Q: What does LC-ωPBE-D3(BJ)/SMD//B3LYP-D4 give for the cleavage of the Sc-O bond in Sc(OH)₂(H₂O)-OSi(OH)₃ (a model cluster for Sc silicate) by aqueous H₃PO₄ (3 additional explicit H₂O, etchant at 1 mol L⁻¹, path starting with binding of the new group at the metal center) (remark: this method missed its lab check; the change with temperature is unreliable; the metal has fewer neighbors than in many solids, so may react far more easily than its film; the metal may hold too few waters; ωB97M-V's barriers on metals are below measured ones; forms with a further bridge, which can be much lower, were left out)?
A: The log10 of the Eyring rate per bond in s⁻¹ (80 °C, 1 mol/L of etchant) is 5.3 and the log10 of the Eyring rate per bond in s⁻¹ (160 °C, 1 mol/L of etchant) is 6.6.

Q: What does PBE0-D3(BJ)/SMD//B3LYP-D4 give for H₃PO₄-facilitated water attack on cluster-modeled SiO₂ (Si(OH)₃-OSi(OH)₂F) with Si-O bond rupture in an aqueous medium (3 additional explicit water molecules, 1 M etchant, associative mechanism) (remark: this method missed its lab check; the change with temperature is unreliable)?
A: The log10 of the Eyring rate per bond in s⁻¹ (80 °C, 1 mol/L of etchant) is 1.6 and the log10 of the Eyring rate per bond in s⁻¹ (160 °C, 1 mol/L of etchant) is 1.5.

Task: estimate the PBE0-D3(BJ)/SMD//B3LYP-D4 result for aqueous peracetic acid oxidizing the Ge-Ge bond of the SiGe model cluster Ge(GeH₃)(SiH₃)(OH)-GeH₃ (single-step oxidation in 1 M etchant, 3 extra water molecules treated explicitly) (remark: this method missed its lab check; the change with temperature is unreliable; ωB97M-V's barriers for Ge and SiGe are far above those from measured etch rates).
Answer: log10 of the Eyring rate per bond in s⁻¹ (80 °C, 1 mol/L of etchant) -4.6

Q: What does r2SCAN-D4/SMD//B3LYP-D4 give for the aqueous cleavage of the Ge-Si bond of Ge(OH)3-SiH3 (a cluster model of SiGe) by F⁻ with NH4⁺ (3 further explicit waters, etchant at 1 mol/L, its parts already together, associative path) (remark: this method missed its lab check; the change with temperature is unreliable; ωB97M-V's barriers for Ge and SiGe are far above those from measured etch rates)?
A: The log10 of the Eyring rate per bond in s⁻¹ (80 °C, 1 mol/L of preassociated etchant) is -10.2.

Q: What does LC-ωPBE-D3(BJ)/SMD//B3LYP-D4 give for the aqueous cleavage of the Si-O bond of Si(OH)2-O in the ring Si(OH)2O(SiH2O) (a cluster model of strained SiO2) by HO2⁻ (keeping its O-O bond) (3 additional explicit water molecules, 1 M etchant, associative mechanism) (remark: this method missed its lab check; the change with temperature is unreliable; another of the molecules may react from a side branch more easily)?
A: The log10 of the Eyring rate per bond in s⁻¹ (80 °C, 1 mol/L of etchant) is 7.5.

Q: What does r2SCAN-D4/SMD//B3LYP-D4 give for Mo–O bond cleavage in MoO₂(OH)-OMoO₂OH (MoO₃ cluster model) by HO₂⁻ in aqueous solution with the anion's O–O bond left intact (3 additional explicit H₂O, etchant at 1 mol L⁻¹, path starting with binding of the new group at the metal center) (remark: this method missed its lab check; the change with temperature is unreliable; the metal has fewer neighbors than in many solids, so may react far more easily than its film; the metal may hold too few waters; ωB97M-V's barriers on metals are below measured ones; forms with a further bridge, which can be much lower, were left out)?
A: The log10 of the Eyring rate per bond in s⁻¹ (80 °C, 1 mol/L of etchant) is 3.6.

Task: estimate the ωB97M-V/SMD//B3LYP-D4 result for aqueous-phase scission of the Si-N linkage of the cluster Si(NH₂)₂(OH)-NHSiH₃ (model for silicon nitride) by NH₂OH, with O as the attacking atom (3 additional explicit water molecules, 1 M etchant, associative mechanism) (remark: this method missed its lab check; a deeper minimum may come first, from which it would be higher; ωB97M-V's Si-N barriers are far below those from measured etch rates).
Answer: log10 of the Eyring rate per bond in s⁻¹ (25 °C, 1 mol/L of etchant) 2.2 and log10 of the second-order Eyring rate constant per bond in L mol⁻¹ s⁻¹ (25 °C, dilute limit) 2.2

Task: estimate the r2SCAN-D4/SMD//B3LYP-D4 result for acid hydrolysis of the Si-C bond of SiF₃-C₆H₅ by H₃O⁺ in water (cluster model of an as-deposited or plasma-treated low-k film) (3 additional explicit water molecules, 1 M etchant, associative mechanism) (remark: this method missed its lab check; the change with temperature is unreliable; probably too high, as the hydronium must stay beside the bond).
Answer: log10 of the Eyring rate per bond in s⁻¹ (80 °C, 1 mol/L of etchant) -7.5 and log10 of the Eyring rate per bond in s⁻¹ (160 °C, 1 mol/L of etchant) -5.7